At the r²SCAN + Boltzmann transport with a constant relaxation time level, hexagonal YPdIn (P-62m) (r2SCAN structure) (remark: this method missed its lab check on Hall coefficients for a constant mean free path; may not be converged; so anisotropic that a polycrystal's value can lie far from the mean) shows a low-field Hall coefficient R0 for H ∥ a at T = 295 K of 1.80 ×10⁻¹⁰ m³/C, a RH (ordinary, B → 0, B ∥ c, T = 295 K, negative if electron-like) of 13.2 ×10⁻¹⁰ m³/C and a direction-averaged ordinary low-field Hall coefficient RH at 295 K (negative for electrons) of 5.61 ×10⁻¹⁰ m³/C.